compound; space group; system; method; remark; computed bandgap energy [eV]; experiment
BaZnO2; No. 63; -; N12-SX; -; 3.95; -
AcAgOSe; No. 129; (110) biaxial strain, ε = +1%; HSE; -; 1.94; -
B5P2AsBi2; No. 5; under 20 GPa pressure; SCAN+rVV10; -; 1.07; -
kesterite Cu2ZnSnSe4; No. 82; +2% biaxial strain in (001), no Poisson relaxation; HSE; -; 0.66; unstrained Cu2ZnSnSe4 (kesterite, I-4): band gap = 1.05 eV (300 K, direct)
LuGaTe3; No. 36; -; r2SCAN+D3(BJ); -; 0.65; -
ZrNbP2; R3m; -; r²SCAN; -; 0.00; -
BaCdPt2O6; No. 38; -; HSE; -; 2.29; -
TaCrN; No. 129; lattice parameters set to ZrCrN values; HSE; -; 0.00; -
V3Cu2; No. 139; -; AM05; -; 0.00; -
Y5ScN4; No. 12; -; r2SCAN+rVV10; -; 0.00; -
Al2MoNi; No. 65; -; GGA-PBEsol; -; 0.00; -
Mg3AlGaSe6; No. 160; -; DFT-LDA; doubtful: the gap is so narrow that the bands may be crossed or inverted; 0.05; -
ScZnGaIn; No. 47; -; DFT-LDA; -; 0.00; -
ordered SnSe0.5S0.5; No. 8; -; HLE16; -; 1.66; -
In2BP3; No. 119; -3.6% biaxial strain in (001), no Poisson relaxation; HSE; -; 0.74; -
In3GaAs3Sb; No. 25; lattice parameters set to In3GaP3Sb values; DFT-LDA; -; 0.00; -